CoNiB (space group Fmmm)
functional: SevenNet-0 (machine-learned potential)
frequency of the lowest Γ-point optical mode (negative values denote imaginary frequencies): -195.1 cm^-1

RuNi2Al3 (space group Cmmm)
functional: GGA-PBEsol
frequency of the lowest Γ-point optical mode (negative values denote imaginary frequencies): 148.1 cm^-1

SnGe2SeTe2 (space group P3m1)
functional: DFT-LDA
frequency of the lowest Γ-point optical mode (negative values denote imaginary frequencies): 62.07 cm^-1

ordered Hf₀.₈Ti₀.₂N (space group I4/mmm)
functional: PET-MAD-S 1.6 (machine-learned potential)
frequency of the lowest Γ-point optical mode (negative values denote imaginary frequencies): 69.79 cm^-1

ordered PbS₀.₅Se₀.₅ (space group Pmn2₁)
functional: PET-OMAD-S (machine-learned potential)
remark: doubtful
frequency of the lowest Γ-point optical mode (negative values denote imaginary frequencies): 19.93 cm^-1

ordered In₀.₅Ga₀.₅Se (space group R3m)
functional: PBE+D3(BJ)
frequency of the lowest Γ-point optical mode (negative values denote imaginary frequencies): 45.11 cm^-1

W₆Cr₇ (space group R3̄m)
functional: GGA-PBE
frequency of the lowest Γ-point optical mode (negative values denote imaginary frequencies): 76.06 cm^-1

Li2TaNbO6 (space group R-3)
functional: MACE-MPA-0+D3(BJ) (machine-learned potential)
frequency of the lowest Γ-point optical mode (negative values denote imaginary frequencies): -107.0 cm^-1

Ga5As4Sb (space group Cm)
functional: PET-OMAD-S+D3(BJ) (machine-learned potential)
frequency of the lowest Γ-point optical mode (negative values denote imaginary frequencies): 54.22 cm^-1

Ag₂CuSn (space group P2₁/m)
functional: GGA-PBEsol
frequency of the lowest Γ-point optical mode (negative values denote imaginary frequencies): 70.39 cm^-1

HgInAlO₄ (space group R3m)
functional: MACE-MPA-0 (machine-learned potential)
frequency of the lowest Γ-point optical mode (negative values denote imaginary frequencies): 40.00 cm^-1

Fe₂CoPd (space group Cmcm)
functional: EAM (force field)
frequency of the lowest Γ-point optical mode (negative values denote imaginary frequencies): 79.99 cm^-1